DFT results

| Crystal | System | Method | Remark | Al 2p binding energy shift with respect to the same atom without the defect [eV] |
|---|---|---|---|---|
| Si3N4 on the polar faces of Al0.25Ga0.75N | Al atom (bonded to 3 N at 1.80 to 2.06 Å and 1 Si at 2.55 Å; 2.7 Å from the defect's centre; 0.6 Å into the Al0.25Ga0.75N from the interface at the N face (000-1) of Al0.25Ga0.75N) at an N vacancy (charge -1; 3.3 Å into the Al0.25Ga0.75N from the interface at the N face (000-1) of Al0.25Ga0.75N) in a stack | HSE06 ΔSCF | atoms' shifts narrowly missed their lab check; one small model of the interface; the frozen core made Al's shifts 12% off in test molecules | -0.98 |
| Al₂O₃/Al₀.₂₅Ga₀.₇₅N(0001) stack | Al atom (bonded to 3 N at 1.85 to 1.88 Å; 2.0 Å from the defect's centre; 3.4 Å into the Al0.25Ga0.75N from the interface at the Ga face (0001) of Al0.25Ga0.75N) at an N vacancy (charge +1; 4.0 Å into the Al0.25Ga0.75N from the interface at the Ga face (0001) of Al0.25Ga0.75N) in a stack | r²SCAN ΔSCF on HSE06 geometries | atoms' shifts narrowly missed their lab check; one small model of the interface; the glass has partly ordered; the frozen core made Al's shifts 12% off in test molecules | 0.67 |